Computed values

At the DFT-PBEsol level, a substitutional As impurity at the N site (As_N) (next to 5 Ta) in Ta5MoN6 [P31m] (1 out of 18) shows a DOS near EF (about ±0.4 eV) of 0.316 states/eV per atom.
At the DFT-r2SCAN level, a substitutional Ni impurity at the Cu site (Ni_Cu) in TaPtCu4 [F-43m] (1 out of 16) shows a DOS near EF (about ±0.4 eV) of 0.450 states/eV per atom.